Computed values

| Compound | Case | Method | Remark | Result |
|---|---|---|---|---|
| reaction Al(CH3CH(CH2)CH3)3* → Al(CH3CH(CH2)CH3)2* + CH3CH(CH2)CH3* on Al-terminated θ-CuAl2(001) precovered with 1.6 dmap per nm² | 1.83 nm² cell, dmap: 1-dimethylamino-2-propoxide | rev-vdW-DF2 | the surface itself rearranges; the layer rearranges into a higher form than its reference, and a lower one may exist | d(Al–C) at the transition state for the bond being cleaved 2.41 Å; magnitude of the imaginary vibrational wavenumber at the saddle point, slab kept rigid 63 cm^-1 |
| Al(CH₃)₃F* dissociation to Al(CH₃)₂F* + CH₃* on Al₃Ti(110)-Al | - | rev-vdW-DF2 | - | d(Al–C) at the transition state for the bond being cleaved 2.96 Å; magnitude of the imaginary vibrational wavenumber at the saddle point, slab kept rigid 52 cm^-1; net charge on the adsorbate at the saddle point (Bader partitioning) -0.88 e; ZPVE correction to the forward barrier height 0.01 eV |